DFT results

- orthorhombic Fe₅Co(010) (Cmmm, No. 65), 8.0 Å film: PBE surface formation energy 2.41 J m-2
- tetragonal MoW₃Ge₄Si₄ (I4mm, No. 107), In atom occupying a Si lattice site (In_Si) (next to 5 Ge, 1 Mo and 4 W), 12.5% In: r²SCAN electronic density of states near the Fermi level (within about 0.4 eV) 0.202 states/eV per atom
- BaLa2ZrO6 (P21/c), (001) surface, 9.0 Å film: PBEsol electron affinity (EA) 1.75 eV
- rhombohedral HfSSe (R3m, No. 160), nanosheet, 1 layer: PBE+D3(BJ) average nearest-neighbor distance ⟨d_NN⟩ 2.601 angstrom, geometric thickness (center to center of the outermost atoms) 3.246 angstrom, lattice parameter a 3.571 angstrom
- BaCoO2 (P3121): LDA (remark: doubtful) electronic density of states near the Fermi level (within about 0.4 eV) 0.693 states/eV per atom
- tetragonal LaYGa₂O₆ (I4̄2m, No. 121): PBEsol mean clamped-ion dielectric constant 4.902
- trigonal AlBCO (P3m1, No. 156), nanosheet, 1 layer: rev-vdW-DF2 (remark: doubtful) ionization potential 4.60 eV
- rhombohedral ScSbSTe₂ (R3m, No. 160), nanosheet, 2 layers: PBE+D3(BJ) (remark: doubtful) WF 3.15 eV
- rhombohedral ordered CdS₀.₅Se₀.₅ (R3̄m, No. 166), neutral vacant Se site (Va_Se), 28-atom cell: PBEsol average outward displacement of the defect's nearest neighbors 0.153 angstrom, max. displacement of host atoms 0.156 angstrom
- Fe2O3 (R-3c), (0001) surface, 8.9 Å film: PBE maximum local spin moment 3.519 μ_B
- rhombohedral MgRuN₂(112̄0) (R3m, No. 160), 8.2 Å film: PBE surface formation energy 0.50 J m-2
- alpha-cristobalite GeO2 (P41212), Al substituting for Ge, 1 in 8: PBE substitution energy E_sub -0.97 eV
- GeSb₂Se₂Te₂, Bi atom occupying a Te lattice site (Bi_Te) (site 1 of 2) in a sheet, 1 in 8: LDA (remark: doubtful) net spin magnetization integrated over the cell 0.000 μ_B, maximum local spin moment 0.000 μ_B
- rhombohedral B₁₂AsP (R3m, No. 160), neutral vacant B site (Va_B) (site 3 of 4), 56-atom cell: r²SCAN net spin magnetization integrated over the cell 1 μ_B, maximum local spin moment 0.156 μ_B
- hexagonal ordered In₀.₅Ga₀.₅Se (P6₃mc, No. 186), nanosheet, 2 layers: PBE+D3(BJ) (remark: doubtful) ionization potential 5.77 eV
- matlockite-type SrFCl(100) (P4/nmm, No. 129), 4.2 Å film: r²SCAN+D3(BJ)-ATM+SOC (remark: doubtful: it includes the strain energy of another functional's geometry) surface formation energy 0.43 J m-2
- rhombohedral ordered InTe₀.₅Se₀.₅ (R3m, No. 160): r²SCAN+D3(BJ) orientationally averaged effective hole mass (harmonic average) 0.140 mₑ
- L12 Fe3Ga (Pm-3m), (111) surface, 8.4 Å film: PBE surface formation energy 1.85 J m-2
- hexagonal BN (boron nitride) (P6̄m2, No. 187): r²SCAN+rVV10 ΔH_f -1.45 eV atom⁻¹ [experimental value: BN (hexagonal, P63/mmc): formation enthalpy = -254.4 kJ/mol (298 K)]
- β-InSe (P63/mmc), sheet, 2 layers: r²SCAN+rVV10 ionization potential 5.95 eV
- hexagonal La2O3 (P-3m1), (0001) surface, 18.5 Å film: SevenNet-0 (machine-learned potential) surface formation energy 0.67 J m-2
- trigonal SnPtS₂Se₂ (P3m1, No. 156), neutral Se-on-Sn antisite defect (Se_Sn), 24-atom cell, from the pure elements: PBE+D3(BJ) energy of formation 2.11 eV
- orthorhombic ordered TiSi₀.₇₅Ge₀.₂₅ (Fmmm, No. 69): PBEsol electronic density of states near the Fermi level (within about 0.4 eV) 0.612 states/eV per atom
- cubic Sr₄Bi₃ (I4̄3d, No. 220): PBE (remark: doubtful) electronic density of states near the Fermi level (within about 0.4 eV) 0.519 states/eV per atom
- monoclinic YInHf₂O₇ (C2, No. 5): AM05 ΔH_f -3.04 eV atom⁻¹
- trigonal Au₃AgIn (P3m1, No. 156), neutral vacant Au site (Va_Au) (next to 2 Ag, 6 Au and 3 In), 30-atom cell, from the pure elements: vdW-DF2 (remark: doubtful: it includes the strain energy of another functional's geometry) energy of formation -1.29 eV
- Ga4P2AsSb (Cm), (010) surface, 8.0 Å film: LDA (remark: doubtful: it includes the strain energy of another functional's geometry) surface formation energy 0.77 J m-2
- WTe₂ (tungsten ditelluride), nanosheet: LDA electron affinity (EA) 3.73 eV
- rhombohedral Ge₂SiC (R3m, No. 160): PET-OMAD-S (machine-learned potential) average volume per atom 16.3 Å³/atom
- trigonal ZrSSe (P3m1, No. 156), nanosheet, 1 layer: rSCAN (remark: doubtful) electron affinity (EA) 5.19 eV
- WReO6 (P4/mmm), neutral O vacancy (next to 2 W), 32-atom cell, from the pure elements: PBE energy of formation 3.73 eV
- Pb2GeSiO8 (C2/m): r²SCAN ΔH_f -1.53 eV atom⁻¹